Computed values

BiRhO3 (R3c) by r²SCAN → G 58 GPa, modulus of elasticity in tension 155 GPa
Ti3NbN4 (Cmmm) by r²SCAN → G 185 GPa, modulus of elasticity in tension 462 GPa
KSnCl3 (potassium trichlorostannate) (Pna2_1) by r2SCAN+rVV10 → G 5 GPa, modulus of elasticity in tension 13 GPa
Zr10Sc5Cu4N20 (C2/m) by r²SCAN → G 55 GPa, modulus of elasticity in tension 151 GPa
RuBe5 (F-43m) by r²SCAN → G 80 GPa, modulus of elasticity in tension 208 GPa
IrP2O6 (C2/c) by r2SCAN+rVV10 → G 29 GPa, modulus of elasticity in tension 74 GPa
GaNi2Si (P4/mmm) by r²SCAN → G 57.9 GPa, modulus of elasticity in tension 157 GPa
NiCuTeSe3O10 (P1) by r2SCAN+U+rVV10 → G 20 GPa, modulus of elasticity in tension 51 GPa
Ni2CoSi6 (P-3m1) by r²SCAN → G 89 GPa, modulus of elasticity in tension 229 GPa
fergusonite cerium niobate by r²SCAN → G 47 GPa, modulus of elasticity in tension 125 GPa
Zr5Sc2GeS14 (P-1) by r²SCAN → G 25 GPa, modulus of elasticity in tension 62 GPa
Li2W2O7 (P-1) by r²SCAN → G 30 GPa, modulus of elasticity in tension 77 GPa